Simulation summary

Task: estimate the optB88-vdW//rev-vdW-DF2 result for the reaction of adsorbed H2 with adsorbed F to form adsorbed HF and adsorbed H on molybdenum (321) (remark: the same calculation in rev-vdW-DF2 missed its lab check).
Answer: reaction barrier referenced to the separately adsorbed reactants 1.42 eV

Task: estimate the hybrid DFT (HSE06) result for a vacant Si site near the boundary between SiO2 and a Si(110) substrate (1.0 Å into the Si from interface 1, at a site bonded to 1 O + 3 Si) (remark: one site in one model; includes a wider rearrangement of the stack; this method missed its lab check; includes rebonding).
Answer: 1D configuration coordinate offset ΔQ, charge states +1/0 19.4 amu^½ Å

Q: What does r2SCAN ΔSCF give for a random atom in amorphous InGaZnO_x (In/Ga/Zn molar ratio 4/1/1) (defect-free) (remark: not checked against measurements; a learned potential made the glass)?
A: The average O 1s chemical shift for oxygen bonded to 3 In (3 sites, relative to the mean oxygen binding energy in the defect-free film) is -0.28 eV, the average O 1s binding energy of the 8 sites bonded to 3 In and 1 Zn minus the average for O in the defect-free film is -0.07 eV, the average O 1s chemical shift for oxygen bonded to 4 In (3 sites, relative to the mean oxygen binding energy in the defect-free film) is -0.20 eV, the mean shift in Zn 2p core-electron binding energy (ΔCEBE) across 8 sites, measured from the zinc average in the defect-free film is -0.03 eV, the Zn 2p core-level binding energy shift relative to the Zn average in the defect-free film (minimum over 8 sites) is -0.34 eV and the Zn 2p BE shift vs. the defect-free film's Zn mean (highest of 8 sites) is 0.29 eV.

Q: What does rev-vdW-DF2 give for an adlayer of CO on Ru(10-15) (1.35 nm² cell) (remark: a forced packing, past saturation)?
A: The work function at a coverage of 17.7 per nm² is 6.43 eV and the mean atoms-in-molecules (Bader) net charge per adsorbate at 17.7 per square nanometre is -0.27 e.

Q: What does PBE0-D3(BJ) on r2SCAN+rVV10 geometries give for one H2 molecule in amorphous phase of Si3N4 (at one cell's lowest site, centred 2.68 Å from the nearest atom of the undisturbed glass, closest contact H to N 2.50 Å) (remark: not checked against measurements; a learned potential made the glass; for the intact gas, which may also react with the glass)?
A: The insertion energy (from the gas phase, negative when bound) is -0.06 eV.

Task: estimate the rev-vdW-DF2 result for the band of the umbrella of CH3 bonded to Si (3 modes per cell) at the reacting site after the step Si-H* + SiMe3(NMe2) → Si-SiMe3* + HNMe2 on H-saturated Si0.5Ge0.5(100)-(2×1) with one H per dimerized surface atom (1.2 nm² cell) (remark: not checked against measurements; one random arrangement of the alloy; the product may have lower forms).
Answer: IR band intensity per simulation cell (electric field along the surface normal) 5.1 km/mol

Task: estimate the DFT (r2SCAN) result for a Ga atom (neighbours O at 1.80, 1.82, 1.86 and 1.88 Å; nearest metal Ga at 2.75 Å; 4.09 Å from the defect) at interstitial H (charge 0; as H on metal; nearest metals Zn at 1.6 Å, Ga at 3.5 Å, Ga at 4.1 Å, Ga at 4.2 Å and In at 4.4 Å) in low-density a-InGaZnO4 (ρ = 4.75 g/cm³) (remark: a learned potential made the glass; this form is never the stable one in HSE06).
Answer: s-projected atomic spin population (PAW sphere) 0.000 electrons, p-orbital spin population in the atom's PAW sphere 0.002 electrons and d contribution to the atomic spin moment inside the PAW sphere 0.003 electrons

Task: estimate the HSE06-D3(BJ)//r2SCAN+rVV10 result for the reaction MoOF4 → MoOF3* + F* on wurtzite-type CoO(0001) surface with a bridging OH coverage of 5.7 nm⁻² (model of the native oxide of Co) (1.40 nm² cell) (remark: not checked against measurements; other bonds change too).
Answer: reaction energy from the separated reactants to the adsorbed products -2.48 eV

Task: estimate the r2SCAN+rVV10 on rescaled rev-vdW-DF2 geometries result for inward diffusion of N at the Si-terminated MnP-type RhSi(011) surface (axes b < a < c, 1.3 N atoms/nm², from its most stable site on the surface to that up to 2.15 Å deep) (remark: not checked against measurements).
Answer: E_a (overall, without ZPE) 1.81 eV

Q: What does RPBE give for interstitial Cu in CuAl (C2/m) (cell with β = 125°) (remark: not checked against measurements)?
A: The effective formation energy at 300 °C and exact stoichiometry is 0.47 eV.

Task: estimate the B2GP-PLYP-D3(BJ)//ωB97X-D3(BJ) result for the electron-impact fragmentation of SiCl(OH) gas into the positive ion SiCl⁺ and the negative ion OH⁻ (remark: not checked against measurements).
Answer: E_th (thermochemical, 0 K) 10.80 eV

Task: estimate the r2SCAN+rVV10 result for an α-In2Se3-type monolayer of In2S3 (at +2% biaxial strain, uniform polarization reversal at fixed lattice, starting with the fourfold metal below and sixfold above, s is the path length over all atoms) (remark: not checked against measurements).
Answer: energy relative to the start at s = 2.17 Å 30.8 meV per 5-atom cell and energy relative to the start at s = 2.47 Å 31.7 meV per 5-atom cell

Task: estimate the transition-state theory on HSE06-D3(BJ)//r2SCAN+rVV10 result for the reaction OH* + Hhfac → hfac* + H2O (Hhfac = hexafluoroacetylacetone (enol)) on amorphous SiO2 with 4.1 OH per 100 Å² of surface (1.45 nm² cell, gas at 10 Pa) (remark: r2SCAN+rVV10 missed its lab check on sticking probabilities; one patch of a glass that a learned potential made; the slab has a lower form).
Answer: log10 of the net turnover frequency in s⁻¹ at 150 °C, neglecting competing reactions -8.7, log10 of the net turnover frequency in s⁻¹ at 250 °C, neglecting competing reactions -7.8, log10 of the net turnover frequency in s⁻¹ at 350 °C, neglecting competing reactions -7.1 and log10 of the net turnover frequency in s⁻¹ at 450 °C, neglecting competing reactions -6.6

Q: What does B2GP-PLYP-D3(BJ)//ωB97X-D3(BJ) give for gaseous TaEtCl2⁻ (doublet, anion of: dichloro(ethyl)tantalum) (remark: a ground state's spin is unsure)?
A: The electronic energy difference E(quartet) − E(doublet) is 0.13 eV.

Q: What does BEEF-vdW on rescaled rev-vdW-DF2 geometries give for Ti in place of one Mo atom 2.4 Å below the Si-terminated Mo3Si(110) surface (remark: the same calculation in rev-vdW-DF2 missed its lab check on pure metals)?
A: The E_sub (Ti replacing Mo, solid Ti and Mo as references) is -0.61 eV and the E_seg (vs. equivalent site 4.1 Å deep, negative when this site is preferred) is 0.16 eV.

Q: What does HSE06 on r2SCAN geometries give for an O atom (bonded to 3 In and 1 Ga; 3.91 Å from the defect) at an O vacancy holding one H (charge -1; as H on metal; the missing O was bonded to 3 In and 1 Ga; nearest metals Ga at 2.0 Å, In at 2.3 Å, In at 2.3 Å, In at 2.8 Å and Zn at 3.5 Å) in amorphous In-Ga-Zn oxide (In:Ga:Zn = 3:2:1) (remark: such values missed their lab check; a learned potential made the glass; it may ionize in a larger cell; metals trap two of the electrons, and in HSE06 such forms are almost never as stable as charge +1; includes a lasting rearrangement of the glass; the sign means little, as η is near 1)?
A: The ¹⁷O NMR quadrupolar coupling parameter C_Q is 1.43 MHz.

Q: What does r2SCAN+rVV10 give for one H2 molecule in methyl-terminated OSG (SiCOH) with Me/Si = 1.0 (Si22C22O33H66 cell) (at one cell's bottleneck, centred 2.13 Å from the nearest atom of the undisturbed glass, closest contact H to H 2.26 Å) (remark: not checked against measurements; the glass is a bond-switching model)?
A: The bottleneck energy of the easiest permeation path through the glass, relative to the permeant in vacuum is 0.14 eV, the diffusion barrier (highest point on the lowest-barrier path through the glass, relative to the lowest-energy site) is 0.24 eV and the change in the permeation barrier due to zero-point motion is 0.07 eV.

Task: estimate the HSE06 on r2SCAN geometries result for a Zn atom (bonded to 4 O; 3.59 Å from the defect) at interstitial H (charge +1; as a hydroxyl; nearest metals Zn at 2.5 Å, Zn at 2.5 Å, Zn at 2.6 Å, Zn at 2.6 Å and Zn at 2.6 Å) in amorphous In-Zn oxide (In:Zn = 1:3) (remark: such values missed their lab check; a learned potential made the glass; includes a lasting rearrangement of the glass).
Answer: ⁶⁷Zn quadrupolar coupling constant C_Q 24.2 MHz

Q: What does HSE06 on r2SCAN geometries give for an O atom (bonded to 1 In, 1 Ga and 1 Zn; 3.82 Å from the defect) at interstitial H (charge -1; as a hydroxyl; nearest metals In at 2.6 Å, Zn at 2.6 Å, In at 2.6 Å, In at 2.6 Å and Zn at 2.7 Å) in amorphous In-Ga-Zn oxide (In:Ga:Zn = 2:1:1) (remark: such values missed their lab check; a learned potential made the glass; it may ionize in a larger cell; metals trap two of the electrons, and in HSE06 such forms are almost never as stable as charge +1)?
A: The ¹⁷O NMR quadrupolar coupling parameter C_Q is 5.73 MHz.

Q: What does r2SCAN+rVV10 give for single Ir atom on free-standing monolayer 1H-WSe2 with a V_WSe6 vacancy complex (one W and its six Se neighbours missing) (remark: not checked against measurements; the empty opening is metastable; the atom falls into the opening, which then holds it; leaving the opening costs more)?
A: The energy barrier for passing through the monolayer from the landing site is 0.00 eV.

Q: What does r2SCAN+rVV10 give for wurtzite-type BeO with zinc substituted on 16.7% of the cation sites (stress-free, one quasi-random Be40Zn8O48 cell) (remark: not checked against measurements)?
A: The c-axis longitudinal speed of sound under open-circuit conditions is 10.51 km/s.

Q: What does r2SCAN on HSE06 geometries give for La on Hf's site in HfZrO4 (Pc) (polar orthorhombic phase, Hf and Zr in alternate (001) planes, charge 0, spin 1/2, about C1 symmetry, nucleus: O with 2 Hf at 2.13 to 2.20 Å, 1 Zr at 2.27 Å and 1 O at 2.28 Å, with the most spin) (remark: a lower, rearranged state exists; the defect's images may have set the spin's place; in a test radical the isotropic part was over 25% off the all-electron value)?
A: The ¹⁷O A_iso is -81.4 MHz and the b(¹⁷O) in A∥ = a + 2b is -82.0 MHz.

Task: estimate the ωB97M-V//r2SCAN+rVV10 result for the reaction Mg* + 2 F* + 2 HCOOH(g) → Mg vacancy + Mg(HCOO)2(g) + 2 HF(g) at a top Mg atom (originally bonded to 5 F) on MgF2(110) facet (1.58 nm² cell) (remark: r2SCAN+rVV10 missed its lab check on which materials etch).
Answer: energy of the overall reaction per atom removed 5.11 eV

Task: estimate the ωB97M-V without VV10//ωB97X-D3(BJ) result for gaseous VI (name: vanadium monoiodide).
Answer: magnitude of the dipole moment 5.19 D

Q: What does ωB97M-V//PBE0-D3(BJ) give for the gas-phase reaction Nb(NEtMe)5 → NbH(NEtMe)4 + MeN=CHMe (remark: not checked against measurements)?
A: The reaction enthalpy at 298 K is 124.1 kJ/mol, the Gibbs free energy change of the reaction at 298 K and 1 bar is 61 kJ/mol, the Gibbs free energy change of the reaction at 500 K and 1 bar is 18 kJ/mol and the Gibbs free energy change of the reaction at 700 K and 1 bar is -23 kJ/mol.

Q: What does RPBE ΔSCF on r2SCAN+rVV10 geometries give for an F atom (bonded to 2 W of the surface) of the adsorbed product of the step MoF6 → MoF5* + F* on pristine W(110) (coverage 0.88 per nm²) (remark: not checked against measurements; the product may have lower forms)?
A: The F 1s core-electron binding energy shift (ΔCEBE) relative to F bound to Mo in an isolated MoF6 molecule once the adsorbate-free substrate's work function is added is -3.92 eV.

Task: estimate the r2SCAN+rVV10+SOC result for free-standing monolayer 1T-HfSe2 (remark: such values missed their lab check).
Answer: E_V relative to E_vac -5.71 eV

Q: What does r2SCAN+rVV10 give for polar orthorhombic Hf0.5Zr0.5O2 (space group Pca2₁) ((101) film at +2% biaxial strain, one quasi-random Hf16Zr16O64 cell)?
A: The mean BEC of Hf is 5.25 e, the mean BEC of Zr is 5.34 e and the mean BEC of O is -2.65 e.

Q: What does DFT (r2SCAN) give for Mg on Si's site next to interstitial O in 4H-SiC (P63mc) (4H polytype, charge 0, Cs symmetry, local vibrational mode: the only one, mainly a stretch of C-O)?
A: The harmonic vibrational frequency is 1311 1/cm, the ¹⁸O-labelled mode wavenumber in the harmonic approximation (label replacing the ¹⁶O of the defect) is 1280 1/cm and the harmonic LVM frequency ω with ¹³C instead of ¹²C at one C neighbor 1.32 Å from the defect O atom is 1283 1/cm.

Q: What does transition-state theory on rev-vdW-DF2//r2SCAN+rVV10 give for the reaction [C4H4N]* + MoCl5 → Cl* + [C4H4N]MoCl4 at a full inhibitor layer of pyrrole (bound by pyrrole + OH* → C4H4N* + H2O; 2.7 per nm²), less one molecule per cell, on amorphous Al2O3 with 7.2 OH per 100 Å² of surface (1.11 nm² cell, gas at 10 Pa) (remark: not checked against measurements; from a constrained structure, not a true saddle; in the adsorbed product the ligand only bridges to the surface; one patch of a glass that a learned potential made; the slab has a lower form; with estimated vibrations)?
A: The log10 of the net turnover frequency in s⁻¹ at 250 °C, neglecting competing reactions is 4.1, the log10 of the net turnover frequency in s⁻¹ at 400 °C, neglecting competing reactions is 4.1 and the log10 of the net turnover frequency in s⁻¹ at 550 °C, neglecting competing reactions is 3.9.

Q: What does RPBE + defect scattering theory give for In on Ta's site in Ta (Im-3m)?
A: The residual resistivity per atomic percent in the dilute limit is 6.28 μΩ cm per at.%.

Task: estimate the HSE06-D3(BJ)//r2SCAN+rVV10 result for the ligand transfer F* + HCOOH → HCOO* + HF, which hands HCOO to a top Al atom (originally bonded to 5 F) on five-coordinate site of α-AlF3(01-12) (1.92 nm² cell) (remark: r2SCAN+rVV10 missed its lab check on barriers; a lower path may exist).
Answer: E_a from the adsorbed state 1.78 eV, energy of the TS referenced to the separated reactants -0.24 eV and reverse barrier height referenced to the adsorbed products 1.63 eV